First-principles data

Within PBEsol on HSE06 geometries, a defect pair of lithium incorporated on the aluminum sublattice and calcium incorporated on the aluminum sublattice in wurtzite AlN [P6$_3$mc, #186] (charge -2, spin 1/2, about Cs symmetry, nucleus: Al with 4 N at 1.86 to 1.90 Å, 4.5 Å from the atom with the most spin, mean of 2 alike) is found to have an e²qQ/h of ²⁷Al of 2.93 MHz and a spin-up minus spin-down electron count in the atom's Voronoi cell of 0.003 electrons.